DFT results

PBEsol run on BN, sheet, +2.25% biaxial strain in its plane finished: E_vac − E_CBM = 1.51 eV